## Cu1 In1 S4 Si1 [I-4]
r2SCAN+rVV10 results
formation energy: -0.68 eV/atom

## Pt5Si4 [P21/m]
DFT (LDA) results
shear modulus: 69 GPa
Young's modulus: 187 GPa